DFT results

## ordered Ga₀.₅Al₀.₅N (R3m, rhombohedral)
CHGNet 0.3.0 (machine-learned potential) results
atomic volume: 11.2 Å^3/atom

## β-germanium(IV) nitride (0001), slab thickness = 7.7 Å
LDA results
E_vac − E_VBM: 6.21 eV

## 1T-PtSSe, free-standing 2D crystal, N = 3 layers
GGA-PBE results
remark: doubtful
DOS near EF (about ±0.2 eV): 0.144 states/eV per atom

## VCoNiSi₆ (I4mm, tetragonal)
LDA results
DOS near EF (about ±0.2 eV): 0.323 states/eV per atom